Sr2PbSnO (P4/mmm, #123) was studied in r2SCAN (remark: doubtful: the cell and its end members may not have kept one structure), where its mixing enthalpy with respect to Pm-3m Sr3SnO and Pm-3m Pb3SnO equals -77.89 meV atom⁻¹.